Simulation summary

| Crystal | Symmetry | Method | Result |
|---|---|---|---|
| RbGeSbBr6 | P312 | r²SCAN+rVV10 shifted to the HSE06 gap | RI (long-wavelength limit) 2.12; high-frequency dielectric constant 4.50; index of refraction n for 589 nm light 2.25; long-wavelength birefringence 0.028; Δn(589 nm) 0.043; Abbe number 11 |
| C4H5N3S | P21/c | r²SCAN+rVV10 shifted to the HSE06 gap | RI (long-wavelength limit) 1.81; high-frequency dielectric constant 3.26; index of refraction n for 589 nm light 1.86; long-wavelength birefringence 0.262; Δn(589 nm) 0.291; Abbe number 19 |
| potassium hexafluorovanadate(V) (KVF6) | R-3 | r²SCAN shifted to the HSE06 gap | RI (long-wavelength limit) 1.67; high-frequency dielectric constant 2.78; index of refraction n for 589 nm light 1.70; long-wavelength birefringence 0.011; Δn(589 nm) 0.010; Abbe number 25 |
| MgInGaO4 | R3m | r²SCAN shifted to the HSE06 gap | RI (long-wavelength limit) 1.85; high-frequency dielectric constant 3.44; index of refraction n for 589 nm light 1.89; long-wavelength birefringence 0.030; Δn(589 nm) 0.028; Abbe number 33 |
| defect chalcopyrite HgGa2Se4 | I-4 | r²SCAN+rVV10 shifted to the HSE06 gap | RI (long-wavelength limit) 2.72; high-frequency dielectric constant 7.42; index of refraction n for 589 nm light 3.09; long-wavelength birefringence 0.045; Δn(589 nm) 0.035; direct absorption onset at α = 1 μm⁻¹ 1.94 eV |
| C30H32N2 | P-1 | r²SCAN+rVV10 shifted to the HSE06 gap | RI (long-wavelength limit) 1.74; high-frequency dielectric constant 3.01; index of refraction n for 589 nm light 1.77; long-wavelength birefringence 0.160; Δn(589 nm) 0.177; Abbe number 28 |
| ordered CdTe0.5S0.5 | P3m1 | r²SCAN+rVV10 shifted to the HSE06 gap | RI (long-wavelength limit) 2.53; high-frequency dielectric constant 6.42; index of refraction n for 589 nm light 2.66; long-wavelength birefringence 0.030; Δn(589 nm) 0.147; direct absorption onset at α = 1 μm⁻¹ 0.97 eV |
| C14H18N2OS | P-1 | r²SCAN+rVV10 shifted to the HSE06 gap | RI (long-wavelength limit) 1.73; high-frequency dielectric constant 2.98; index of refraction n for 589 nm light 1.77; long-wavelength birefringence 0.211; Δn(589 nm) 0.236; Abbe number 24 |
| LiTlPuCl6 | P-31c | r²SCAN+rVV10 shifted to the HSE06 gap | RI (long-wavelength limit) 1.89; high-frequency dielectric constant 3.57; index of refraction n for 589 nm light 2.08; long-wavelength birefringence 0.039; Δn(589 nm) 0.327; direct absorption onset at α = 1 μm⁻¹ 2.04 eV |
| La6Al2SiSe14 | P3 | r²SCAN+rVV10 shifted to the HSE06 gap | RI (long-wavelength limit) 2.68; high-frequency dielectric constant 7.17; index of refraction n for 589 nm light 2.90; long-wavelength birefringence 0.044; Δn(589 nm) 0.053; direct absorption onset at α = 1 μm⁻¹ 2.80 eV |
| In2UCl6 | P21/c | r²SCAN+U shifted to the HSE06 gap | RI (long-wavelength limit) 1.87; high-frequency dielectric constant 3.49; index of refraction n for 589 nm light 1.93; long-wavelength birefringence 0.008; Δn(589 nm) 0.009; Abbe number 20 |
| Tl3Er2SbS6 | C2/m | r²SCAN+rVV10 shifted to the HSE06 gap | RI (long-wavelength limit) 3.00; high-frequency dielectric constant 8.98; index of refraction n for 589 nm light 3.58; long-wavelength birefringence 0.039; Δn(589 nm) 0.102; direct absorption onset at α = 1 μm⁻¹ 1.80 eV |